| Compound | Symmetry | Case | Theory | Remark | Result |
|---|---|---|---|---|---|
| MnCrV2 | Fm-3m | neutral N_i center, calculated in a cell of 32 atoms | MS-PBEl | - | mean density of states in a window of roughly ±0.4 eV centred on E_F 0.638 states/eV per atom |
| Fe3Tl2S4 | Ibam | Zn_Tl center, 12.5% Zn doping | PBEsol | - | mean density of states in a window of roughly ±0.4 eV centred on E_F 0.719 states/eV per atom |
| TaWS3Se | Cm | Sb substituting for Ta, 16.7% Sb | HSE06+D3(BJ) | - | mean density of states in a window of roughly ±0.4 eV centred on E_F 0.193 states/eV per atom |
| SnGe3 | R3m | neutral Sn vacancy (site 2 of 2), 32-atom cell | r²SCAN+SOC | - | mean density of states in a window of roughly ±0.4 eV centred on E_F 0.213 states/eV per atom |
| GaInMg14 | P4/mmm | - | optB88-vdW | doubtful | mean density of states in a window of roughly ±0.4 eV centred on E_F 0.361 states/eV per atom |
| Pd2Co8Fe3 | C2/m | - | SCAN+rVV10 | - | mean density of states in a window of roughly ±0.4 eV centred on E_F 0.674 states/eV per atom; DOS spin polarization near E_F -61.92 %; maximum atom-resolved spin moment 3.044 Bohr magnetons |
| IrRu | I41/amd | Pt_Ir center, substituted fraction x = 1/16 | PBEsol | - | mean density of states in a window of roughly ±0.4 eV centred on E_F 0.944 states/eV per atom |
| Ni5ZrAs | P4/mmm | neutral Vac_Ni center (12-fold site), calculated in a cell of 28 atoms | HSE06 | - | mean density of states in a window of roughly ±0.4 eV centred on E_F 0.315 states/eV per atom |